DFT results

rhombohedral Sc$_2$SiGeSe$_6$ [R3] was studied in rVV10, where its mean atomic volume equals 25.2 Å^3/atom.
Within DFT-HSE06, hexagonal Ta$_4$ZrVN$_6$ [P$\bar{6}$] is found to have a formation enthalpy of -1.32 eV atom⁻¹.